{"formula": "L12 AuCu₃", "case": "(111) slab, thickness t = 4.3 Å", "xc": "PBEsol", "specific surface energy [J/m^2]": 1.4}
{"formula": "TiCrC₂", "sg": "R3̄m", "case": "(112̄0) slab, thickness t = 8.8 Å", "xc": "PET-OMat-S (machine-learned potential)", "specific surface energy [J/m^2]": 2.5}
{"formula": "Ga2BAsSb2", "sg": "Imm2", "case": "(100) surface, 4.0 Å film", "xc": "PBEsol", "specific surface energy [J/m^2]": 0.5}
{"formula": "2H-copper scandium oxide", "case": "(112̄0) slab, thickness t = 8.0 Å", "xc": "PBEsol", "specific surface energy [J/m^2]": 1.1}
{"formula": "MnGe (manganese monogermanide)", "sg": "P2₁3", "case": "(001) slab, thickness t = 7.1 Å", "xc": "r2SCAN", "remark": "doubtful: it includes the strain energy of another functional's geometry", "specific surface energy [J/m^2]": 1.0}
{"formula": "Ta (tantalum metal)", "sg": "Im3̄m", "case": "(110) slab, thickness t = 11.6 Å", "xc": "MS2", "remark": "doubtful: it includes the strain energy of another functional's geometry", "specific surface energy [J/m^2]": 2.7, "experimental value": "Ta (bcc, Im-3m): mean surface energy = 2.8 J/m²"}
{"formula": "Ca₂N (dicalcium nitride)", "sg": "R3̄m", "case": "(112̄0) slab, thickness t = 7.1 Å", "xc": "PBEsol", "specific surface energy [J/m^2]": 0.8}
{"formula": "hexagonal La2O2S", "sg": "P-3m1", "case": "(11-20) surface, 8.1 Å film", "xc": "optB86b-vdW", "remark": "doubtful: it includes the strain energy of another functional's geometry", "specific surface energy [J/m^2]": 1.1}
{"formula": "LaY", "sg": "P6₃/mmc", "case": "(101̄0) slab, thickness t = 9.6 Å", "xc": "PBEsol", "remark": "doubtful: it includes the strain energy of another functional's geometry", "specific surface energy [J/m^2]": 1.0}
{"formula": "Ga2AlP3", "sg": "I-4m2", "case": "(100) surface, 7.7 Å film", "xc": "PET-OMAD-S (machine-learned potential)", "specific surface energy [J/m^2]": 0.9}
{"formula": "PtZnAl₄", "sg": "I422", "case": "(100) slab, thickness t = 9.2 Å", "xc": "LDA", "specific surface energy [J/m^2]": 1.3}
{"formula": "orthorhombic tridymite (silicon dioxide)", "sg": "C222₁", "case": "(110) slab, thickness t = 13.2 Å", "xc": "PBEsol", "remark": "doubtful: it includes the strain energy of another functional's geometry", "specific surface energy [J/m^2]": 1.9, "experimental value": "SiO2 (phase not stated): mean surface energy = 0.287 J/m²"}
{"formula": "rock-salt ScN", "sg": "Fm-3m", "case": "(001) surface, 11.2 Å film", "xc": "PBE", "remark": "doubtful: it includes the strain energy of another functional's geometry", "specific surface energy [J/m^2]": 1.1}
{"formula": "hcp palladium", "sg": "P6₃/mmc", "case": "(101̄0) slab, thickness t = 7.1 Å", "xc": "PET-OMat-S (machine-learned potential)", "specific surface energy [J/m^2]": 1.3, "experimental value": "Pd (fcc, Fm-3m): mean surface energy = 2.1 J/m²"}
{"formula": "TiRh", "sg": "P6̄m2", "case": "(112̄0) slab, thickness t = 8.6 Å", "xc": "PET-MAD-S 1.6 (machine-learned potential)", "specific surface energy [J/m^2]": 2.2}
{"formula": "alpha-aluminum oxide", "case": "(0001) slab, thickness t = 10.8 Å", "xc": "r2SCAN", "remark": "doubtful: it includes the strain energy of another functional's geometry", "specific surface energy [J/m^2]": 1.9, "experimental value": "Al2O3 (R-3c): mean surface energy = 1 J/m² (from equilibrium with liquid nickel, sessile drop)"}
{"formula": "LaScAl2O6", "sg": "Imm2", "case": "(100) surface, 7.9 Å film", "xc": "PBEsol", "remark": "doubtful: the cell's symmetry or starting geometry may have kept it from a lower structure", "specific surface energy [J/m^2]": 1.7}
{"formula": "NiCu₂Al", "sg": "F4̄3m", "case": "(110) slab, thickness t = 4.0 Å", "xc": "SevenNet-0 (machine-learned potential)", "specific surface energy [J/m^2]": 1.5}
{"formula": "CaGa₂", "sg": "P6₃/mmc", "case": "(101̄0) slab, thickness t = 7.7 Å", "xc": "LDA", "remark": "doubtful: it includes the strain energy of another functional's geometry", "specific surface energy [J/m^2]": 1.6}
{"formula": "hcp rhodium metal", "case": "(101̄1) slab, thickness t = 4.2 Å", "xc": "optB88-vdW", "remark": "doubtful: it includes the strain energy of another functional's geometry", "specific surface energy [J/m^2]": 2.4}
{"formula": "TaWMo", "sg": "I4mm", "case": "(110) surface, 9.0 Å film", "xc": "PET-OMAD-S (machine-learned potential)", "specific surface energy [J/m^2]": 3.1}
{"formula": "CoCuSn₂", "sg": "P3̄m1", "case": "(112̄0) slab, thickness t = 7.9 Å", "xc": "LDA", "remark": "doubtful: it includes the strain energy of another functional's geometry", "specific surface energy [J/m^2]": 1.4}
{"formula": "cubic potassium hexabromoplatinate", "case": "(111) slab, thickness t = 5.8 Å", "xc": "PBE", "specific surface energy [J/m^2]": 0.1}
{"formula": "monoclinic InGaO3", "sg": "C2/m", "case": "(001) surface, 5.9 Å film", "xc": "PET-OMat-S (machine-learned potential)", "specific surface energy [J/m^2]": 1.1}